DFT results

Q: What does HSE06 give for triclinic Cd3Hg3S4Se2 (space group P1)?
A: The calculated band gap is 0.92 eV.